We ran r²SCAN+rVV10 on a film of rhombohedral BaTiO3(11-20) on pyrochlore Gd2Ti2O7(110) and found that its work of separation is 1.33 J/m2, its shortest interfacial contact distance is 1.81 Å and its interfacial dipole energy is 0.31 eV. When the Lu5Si3–GaN(0001) interface is calculated with r²SCAN with HSE06 band edges (remark: this method failed its lab check), the ΦBn is 0.44 eV and the ΦBp is 2.71 eV.